{"compound": "substitutional F on the O site in amorphous In-Ga-O (In:Ga = 3:1)", "system": "on a threefold O site with In neighbors at 2.06, 2.07 and 2.10 Å in the pristine host, Fermi energy at the conduction band edge, with respect to ½F2 and ½O2", "method": "HSE06", "remark": "a learned potential made the glass; not checked against measurements; one site in one model", "E^f (q = +1) [eV]": -1.52}
{"compound": "SiF2N(CH3)2 adsorbed on the Si-terminated (112) surface of tetragonal MoSi2", "method": "rev-vdW-DF2", "remark": "this method missed its lab check", "formation energy, gas references CH4, NH3, SiH4, HF and H2 [eV]": -2.75}
{"compound": "PtO(acac) adsorbed on Pt(111)", "system": "acac: acetylacetonate", "method": "rev-vdW-DF2", "remark": "this method missed its lab check", "formation energy taking Pt(s), CH4(g), H2O(g) and H2(g) as the reference states [eV]": 6.57}
{"compound": "H at an interstitial site in amorphous In-Ga-Zn oxide (In:Ga:Zn = 5:1:3 at. ratio)", "system": "mean over 7 sites with 3 In around the hydroxyl's O, Fermi level at the conduction band minimum, against ½H2", "method": "HSE06", "remark": "a learned potential made the glass; not checked against measurements", "E^f (q = +1) [eV]": -0.88}
{"compound": "CH3C(C)CH adsorbed on the Ru (0001) facet", "method": "optB88-vdW//rev-vdW-DF2", "remark": "the same calculation in rev-vdW-DF2 missed its lab check", "E_f (vs. CH4(g), H2(g)) [eV]": 3.02}
{"compound": "interstitial H2 in amorphous In-Zn-O (In:Zn = 1:5)", "system": "averaged over sites adjacent to voids, EF at the CBM, relative to H2 gas", "method": "r²SCAN", "remark": "a learned potential made the glass; not checked against measurements", "defect formation energy for undissociated H2 at charge 0 [eV]": 0.42}
{"compound": "CH2CHCH adsorbed on the Rh (211) facet", "method": "optB88-vdW//rev-vdW-DF2", "remark": "the same calculation in rev-vdW-DF2 missed its lab check", "E_f (vs. CH4(g), H2(g)) [eV]": 2.13}
{"compound": "O at an interstitial site in amorphous In-Ga-Zn oxide (In:Ga:Zn = 5:1:6 at. ratio)", "system": "site of a peroxide dumbbell at defect charge 0, one O lying 1.88 Å from Ga and 1.98 Å from Zn, its partner 1.98 and 2.01 Å from two Zn atoms, Fermi level at EC, half of one O2 molecule as reference", "method": "HISS", "remark": "a learned potential made the glass; not checked against measurements, and a related check on crystals missed; one site in one model; includes a lasting rearrangement of the glass", "E^f (q = -2) [eV]": -1.63}